Simulation summary

At the r²SCAN level, Al4 Cu1 Pd1 Sr2 (Amm2) shows a nearest-neighbour Cu–Al distance of 2.49 Å, a nearest-neighbour Pd–Al distance of 2.56 Å, a nearest-neighbour Sr–Pd distance of 3.12 Å and a nearest-neighbour Sr–Cu distance of 3.14 Å.
According to r²SCAN, Al3 Ge1 V12 (Pmmm) has a dNN(V–V) of 2.37 Å, a nearest-neighbour V–Ge distance of 2.65 Å and a nearest-neighbour V–Al distance of 2.67 Å.
At the r²SCAN level, Re2 Sc1 (P6₃/mmc) shows a dNN(Re–Re) of 2.55 Å and a nearest-neighbour Sc–Re distance of 3.05 Å.
At the r2SCAN+U level, LuFeO₃ orthoferrite shows a nearest-neighbour Fe–O distance of 2.00 Å and a nearest-neighbour Lu–O distance of 2.17 Å.
According to r²SCAN, La6YIn2 (C2/m) has a dNN(La–La) of 3.10 Å and a nearest-neighbour Y–In distance of 3.37 Å.
At the r2SCAN+rVV10 level, Bi2 Cs1 K1 Rb4 (P-6m2) shows a nearest-neighbour Cs–Bi distance of 3.72 Å, a nearest-neighbour K–Bi distance of 3.72 Å, a dNN(Rb–Rb) of 3.74 Å and a nearest-neighbour Rb–Bi distance of 3.75 Å.
According to r²SCAN, MgCo6Ge6 (P6/mmm) has a nearest-neighbour Co–Ge distance of 2.39 Å, a dNN(Ge–Ge) of 2.48 Å and a nearest-neighbour Mg–Ge distance of 2.57 Å.
At the r²SCAN level, Y4NiSe3 (Cmmm) shows a nearest-neighbour Y–Ni distance of 2.73 Å and a nearest-neighbour Y–Se distance of 2.88 Å.